hexagonal Zr₃Co₂PtAl₃ (space group P6̄2m, hexagonal) by r2SCAN => mean Bader basin volume V_Bader of Zr 14.5 Å^3, mean Bader basin volume V_Bader of Co 21.2 Å^3, mean Bader basin volume V_Bader of Pt 30.6 Å^3, mean Bader basin volume V_Bader of Al 10.8 Å^3
BaEuH2Br2 (space group P4mm) by r2SCAN => mean Bader basin volume V_Bader of Ba 25.6 Å^3, mean Bader basin volume V_Bader of Eu 21.3 Å^3, mean Bader basin volume V_Bader of H 11.5 Å^3, mean Bader basin volume V_Bader of Br 34.6 Å^3
AgCu3Se3 (space group R-3) by r2SCAN => mean Bader basin volume V_Bader of Ag 18.7 Å^3, mean Bader basin volume V_Bader of Cu 13.0 Å^3, mean Bader basin volume V_Bader of Se 25.2 Å^3
MgNi2Ga (space group P4/mmm) by r2SCAN => mean Bader basin volume V_Bader of Mg 5.4 Å^3, mean Bader basin volume V_Bader of Ni 16.7 Å^3, mean Bader basin volume V_Bader of Ga 12.4 Å^3
NaLa(SeO3)2 (space group P21/c) by r2SCAN => mean Bader basin volume V_Bader of Na 9.0 Å^3, mean Bader basin volume V_Bader of La 17.7 Å^3, mean Bader basin volume V_Bader of Se 15.3 Å^3, mean Bader basin volume V_Bader of O 15.0 Å^3
monoclinic SrMg₉Pd₃ (space group C2/m, monoclinic) by r2SCAN => mean Bader basin volume V_Bader of Sr 20.9 Å^3, mean Bader basin volume V_Bader of Mg 11.3 Å^3, mean Bader basin volume V_Bader of Pd 49.2 Å^3
hexagonal Pd₆In₂Sb (space group P6̄2m, hexagonal) by r2SCAN => mean Bader basin volume V_Bader of Pd 17.6 Å^3, mean Bader basin volume V_Bader of In 15.7 Å^3, mean Bader basin volume V_Bader of Sb 16.5 Å^3
rhombohedral K₂AgAsBr₆ (space group R3̄, rhombohedral) by r2SCAN+rVV10 => mean Bader basin volume V_Bader of K 23.3 Å^3, mean Bader basin volume V_Bader of Ag 19.0 Å^3, mean Bader basin volume V_Bader of As 15.9 Å^3, mean Bader basin volume V_Bader of Br 36.7 Å^3
orthorhombic FeIr₅Al₆ (space group Cmmm, orthorhombic) by r2SCAN => mean Bader basin volume V_Bader of Fe 15.2 Å^3, mean Bader basin volume V_Bader of Ir 23.3 Å^3, mean Bader basin volume V_Bader of Al 4.2 Å^3
orthorhombic TiAt₂O₇ (space group Cmcm, orthorhombic) by r2SCAN => mean Bader basin volume V_Bader of Ti 6.8 Å^3, mean Bader basin volume V_Bader of At 15.4 Å^3, mean Bader basin volume V_Bader of O 14.7 Å^3
Y5Ni2Te2 (space group Cmcm) by r2SCAN+rVV10 => mean Bader basin volume V_Bader of Y 19.1 Å^3, mean Bader basin volume V_Bader of Ni 24.2 Å^3, mean Bader basin volume V_Bader of Te 39.2 Å^3
monoclinic C₈H₁₈Cl₄N₂O₄Pt (space group P2₁/c, monoclinic) by r2SCAN+rVV10 => mean Bader basin volume V_Bader of N 9.8 Å^3, mean Bader basin volume V_Bader of H 4.3 Å^3, mean Bader basin volume V_Bader of Pt 20.9 Å^3, mean Bader basin volume V_Bader of C 7.0 Å^3, mean Bader basin volume V_Bader of O 16.5 Å^3, mean Bader basin volume V_Bader of Cl 28.3 Å^3
monoclinic CuMnS₂ (space group Cm, monoclinic) by r2SCAN => mean Bader basin volume V_Bader of Cu 13.0 Å^3, mean Bader basin volume V_Bader of Mn 11.4 Å^3, mean Bader basin volume V_Bader of S 25.7 Å^3
hexagonal HfPd₂Zn₃ (space group P6/mmm, hexagonal) by r2SCAN => mean Bader basin volume V_Bader of Hf 16.3 Å^3, mean Bader basin volume V_Bader of Pd 18.3 Å^3, mean Bader basin volume V_Bader of Zn 13.7 Å^3
Ca2LaAg3 (space group P4/mmm) by r2SCAN => mean Bader basin volume V_Bader of Ca 15.3 Å^3, mean Bader basin volume V_Bader of La 24.6 Å^3, mean Bader basin volume V_Bader of Ag 33.5 Å^3
trigonal AlAmTeO₆ (space group P3̄1c, trigonal) by r2SCAN => mean Bader basin volume V_Bader of Al 3.2 Å^3, mean Bader basin volume V_Bader of Am 18.3 Å^3, mean Bader basin volume V_Bader of Te 8.4 Å^3, mean Bader basin volume V_Bader of O 13.8 Å^3
tetragonal Fe₂Rh₃Pd (space group P4/mmm, tetragonal) by r2SCAN => mean Bader basin volume V_Bader of Fe 9.9 Å^3, mean Bader basin volume V_Bader of Rh 15.9 Å^3, mean Bader basin volume V_Bader of Pd 16.0 Å^3
orthorhombic ZrMnGe (space group Pnma, orthorhombic) by r2SCAN => mean Bader basin volume V_Bader of Zr 15.3 Å^3, mean Bader basin volume V_Bader of Mn 14.4 Å^3, mean Bader basin volume V_Bader of Ge 21.5 Å^3
Cs6OCl4 (space group R-3c) by r2SCAN+rVV10 => mean Bader basin volume V_Bader of Cs 37.6 Å^3, mean Bader basin volume V_Bader of O 18.3 Å^3, mean Bader basin volume V_Bader of Cl 38.0 Å^3
BaPt2Ge2 (space group Cmcm) by r2SCAN => mean Bader basin volume V_Bader of Ba 27.5 Å^3, mean Bader basin volume V_Bader of Pt 23.6 Å^3, mean Bader basin volume V_Bader of Ge 20.5 Å^3
orthorhombic Pb₂CoNpO₈ (space group Cmmm, orthorhombic) by r2SCAN+U => mean Bader basin volume V_Bader of Pb 13.9 Å^3, mean Bader basin volume V_Bader of Co 9.8 Å^3, mean Bader basin volume V_Bader of Np 14.0 Å^3, mean Bader basin volume V_Bader of O 13.8 Å^3
La6MnSb2 (space group P-62m) by r2SCAN+rVV10 => mean Bader basin volume V_Bader of La 29.5 Å^3, mean Bader basin volume V_Bader of Mn 32.8 Å^3, mean Bader basin volume V_Bader of Sb 42.4 Å^3
orthorhombic IrSn₄ (space group Ccce, orthorhombic) by r2SCAN => mean Bader basin volume V_Bader of Ir 23.2 Å^3, mean Bader basin volume V_Bader of Sn 23.2 Å^3
LaPdGe2 (space group Immm) by r2SCAN => mean Bader basin volume V_Bader of La 21.8 Å^3, mean Bader basin volume V_Bader of Pd 20.3 Å^3, mean Bader basin volume V_Bader of Ge 20.9 Å^3